Computed values

- P at the Ru(0001)/TiN(111) coincidence interface with Ti-terminated TiN, 1 solute per 1.01 nm², 16:13 surface unit cell match, twist angle 13.9°, TiN strain 0.3% and 0.3%: r2SCAN meta-GGA (remark: not checked against measurements; an idealized interface, with no sites tried inside the TiN; the conductor would break within itself first) solute free-surface segregation energy, Ru fracture surface vs bulk Ru substitutional site (negative if favourable) -2.64 eV
- Ti in hcp Ru at the symmetric tilt grain boundary with boundary plane (11-22) and rotation axis [1-100], A = 0.95 nm² per solute: r2SCAN meta-GGA (remark: not checked against measurements; the host has moments that may be an artifact) surface segregation energy from a substitutional site in bulk Ru, solute left at its as-cleaved site (negative if bound) -0.47 eV